Computed values

Cd₀.₉₄₃Ge₀.₀₅₇Te in F4̄3m, random mixed crystal
functional: r²SCAN+rVV10
⟨d_NN(Cd–Te)⟩: 2.82 Å
⟨d_NN(Ge–Te)⟩: 2.88 Å

Ga3AlN4 in Pm, N vacancy, site 1a at 0.88 0 0.67
functional: r²SCAN with HSE06 band edges
remark: further charges may be stable
charge-state transition level (3+/1+) referenced to the VBM: 0.36 eV
charge-state transition level (3+/1+) under the CBM: 3.36 eV
charge-state transition level (1+/0) referenced to the VBM: 3.20 eV
charge-state transition level (1+/0) under the CBM: 0.51 eV
charge-state transition level (0/1-) referenced to the VBM: 3.45 eV
charge-state transition level (0/1-) under the CBM: 0.27 eV

chalcopyrite cadmium germanium phosphide in I4̄2d, neutral germanium vacancy, under germanium-rich conditions
functional: r2SCAN
remark: ends as P on Ge's site beside a vacancy of P
defect formation enthalpy ΔH_f: 1.83 eV

MgZnSe₂ in P4̄m2, (001) face, top layer half a layer of Zn, then Se, from the bulk band edges
functional: HSE06
electron affinity (EA): 3.50 eV

Y₃ScO₆ in R3̄, nitrogen replacing oxygen, Wyckoff site 18f, x = 0.03, y = 0.21, z = 0.4
functional: HSE06
charge-state transition level (3+/2+) referenced to the VBM: 1.19 eV
charge-state transition level (3+/2+) under the CBM: 5.00 eV
charge-state transition level (0/1-) referenced to the VBM: 2.36 eV
charge-state transition level (0/1-) under the CBM: 3.82 eV

Zr4Fe4Si7 in I4/mmm, (210) surface, ending in ZrSi2 over Si
functional: r2SCAN
work function φ: 3.98 eV

ScNi₅ in P6/mmm, (101̄1) face, top layer half a layer of Ni, then Ni and ScNi₂
functional: r2SCAN
local moment on the nickel atoms nearest the surface: 0.79 μ_B

cubic yttrium oxide, magnesium interstitial defect
functional: HSE06
remark: further charges may be stable
emission linewidth at 300 K for hole capture by the +1 charge state: 0.68 eV

YAM (Y₄Al₂O₉) in P2₁/c, aluminum vacancy, at (0.22, 0.18, 0.63) on a 4e lattice site
functional: HSE06
remark: further charges may be stable
charge-state transition level (3+/1+) referenced to the VBM: 1.20 eV
charge-state transition level (3+/1+) under the CBM: 4.83 eV
charge-state transition level (1+/0) referenced to the VBM: 2.02 eV
charge-state transition level (1+/0) under the CBM: 4.02 eV
charge-state transition level (0/3-) referenced to the VBM: 2.51 eV
charge-state transition level (0/3-) under the CBM: 3.52 eV

Ag2P3 in C2/m, Si on P's site, site 4i at 0.32 0 0.03, in the growth that favours it most
functional: r²SCAN with HSE06 band edges
defect formation energy of the 0 charge state for E_F at the valence band edge: 1.34 eV
defect formation energy of the -1 charge state for E_F at the valence band edge: 1.37 eV

TlBiTe2 in R-3m, Bi and Tl on each other's sites, charge: 0
functional: r²SCAN+rVV10
E_f (close antisite pair): 1.20 eV

alpha-zinc metaphosphate, carbon replacing oxygen, 8f site at (0.15, 0.26, 0.19), most favorable growth conditions for the defect
functional: r²SCAN with HSE06 band edges
defect formation enthalpy with the Fermi energy at midgap: 4.31 eV

Lu3Cu4Si4 in Immm, (001) surface, ending in half a plane of Lu over 2 Cu
functional: r2SCAN
work function φ: 3.42 eV

AgScSe₂ in P3̄m1, fluorine replacing selenium
functional: r²SCAN with HSE06 band edges
charge-state transition level (1+/1-) referenced to the VBM: 1.15 eV
charge-state transition level (1+/1-) under the CBM: 0.37 eV

CaCrOTe₂ in C2/m, (201̄) face, top layer half a layer of Te, then half a layer of Cr, half a layer of Te and Te
functional: r2SCAN
surface energy: 0.47 J m⁻²

KLaTe2 in R-3m, Zr on La's site
functional: r²SCAN+rVV10 with HSE06 band edges
remark: further charges may be stable
number of unpaired electrons in the +1 charge state: 0.00
number of unpaired electrons in the 0 charge state: 1